Simulation summary

formula, space group, system, theory, result
BaMo0.25Nb0.75O3, Pm-3m, random solid solution, r2SCAN+U, average Mo–O nearest-neighbor distance 2.11 Å; average Nb–O nearest-neighbor distance 2.04 Å
Y0.25La0.75B4, P4/mbm, random solid solution, r²SCAN, average Y–B nearest-neighbor distance 2.88 Å; average La–B nearest-neighbor distance 2.90 Å